At the DFT-PBEsol level, Ti3WAu2 (P4/mmm) shows a stiffness matrix element C13 of 148.3 GPa, a stiffness matrix element C33 of 191.5 GPa, a stiffness matrix element C44 of 64.69 GPa, an orientationally averaged unscreened plasma frequency of 4.320 eV, an intraband plasma frequency ω_p (E ∥ ab) of 4.612 eV and an intraband plasma frequency ω_p (E ∥ c) of 3.668 eV. According to optPBE-vdW, CaAuAs (P-6m2) has a stiffness matrix element C13 of 20.00 GPa, a stiffness matrix element C33 of 80.89 GPa, a stiffness matrix element C44 of 15.04 GPa, a polycrystalline Poisson's ratio ν (Hill average) of 0.335, a longitudinal wave speed c_L in a polycrystal of 3.499 km s⁻¹ and a polycrystalline shear wave velocity of 1.743 km s⁻¹. According to DFT-r2SCAN, tetragonal ordered Ga0.2Al0.8As0.4P0.6 (I-4m2, #119) has a stiffness matrix element C13 of 61.65 GPa, a stiffness matrix element C33 of 128.7 GPa, a stiffness matrix element C44 of 64.71 GPa, a polycrystalline Poisson's ratio ν (Hill average) of 0.252, a H_V (empirical estimate) of 7.602 GPa and a longitudinal wave speed c_L in a polycrystal of 6.819 km s⁻¹. At the DFT-PBEsol level, hexagonal TaCu (P-6m2, #187) shows a stiffness matrix element C13 of 95.27 GPa, a stiffness matrix element C33 of 312.3 GPa, a stiffness matrix element C44 of 57.48 GPa, an orientationally averaged unscreened plasma frequency of 5.383 eV, an intraband plasma frequency ω_p (E ∥ ab) of 5.471 eV and an intraband plasma frequency ω_p (E ∥ c) of 5.202 eV. According to DFT-PBEsol, rhombohedral ordered Mg0.25Cd0.25Zn0.5Se (R3m, #160) has a stiffness matrix element C13 of 37.68 GPa, a stiffness matrix element C33 of 98.61 GPa, a stiffness matrix element C44 of 16.56 GPa, a polycrystalline Poisson's ratio ν (Hill average) of 0.342, a longitudinal wave speed c_L in a polycrystal of 4.088 km s⁻¹ and a polycrystalline shear wave velocity of 2.005 km s⁻¹. At the DFT-PBEsol level, trigonal NaCu3S2 (P-3m1, #164) shows a stiffness matrix element C13 of 16.12 GPa, a stiffness matrix element C33 of 25.57 GPa, a stiffness matrix element C44 of 12.53 GPa, a polycrystalline Poisson's ratio ν (Hill average) of 0.289, a longitudinal wave speed c_L in a polycrystal of 3.308 km s⁻¹ and a polycrystalline shear wave velocity of 1.801 km s⁻¹. According to DFT-PBEsol, rhombohedral InAl6P6As (R3m, #160) has a stiffness matrix element C13 of 44.42 GPa, a stiffness matrix element C33 of 156.5 GPa, a stiffness matrix element C44 of 37.15 GPa, a polycrystalline Poisson's ratio ν (Hill average) of 0.278, a H_V (empirical estimate) of 6.391 GPa and a longitudinal wave speed c_L in a polycrystal of 6.809 km s⁻¹. At the DFT-r2SCAN level, tetragonal CaCrMnP2 (I-4m2, #119) (remark: doubtful: it relaxed to a cell whose proportions differ from the given one's by over 8%) shows a stiffness matrix element C13 of 37.59 GPa, a stiffness matrix element C33 of 62.59 GPa, a stiffness matrix element C44 of 35.54 GPa, a largest atomic spin magnetic moment of 2.641 Bohr magnetons, a polycrystalline Poisson's ratio ν (Hill average) of 0.225 and a longitudinal wave speed c_L in a polycrystal of 5.515 km s⁻¹.